First-principles data

At the DFT-LDA level, BeCdGe2As4 in I-4 (remark: doubtful: it includes the strain energy of another functional's geometry) shows an energy of mixing ΔE_mix (reference states: CdGeAs2 and BeGeAs2, both in space group I-42d) of 26.18 meV atom⁻¹.